Simulation summary

crystal & system & method & cell volume per atom [Å³/atom] \\
\hline
half-Heusler yttrium platinum bismuthide & uniaxial [001] strain of +1.6% & LDA & 24.3 \\